compound; symmetry; theory; volume [Å³/atom]
AuRbCs4O2Te; P4/mmm, #123; SevenNet-0 (machine-learned potential); 39.5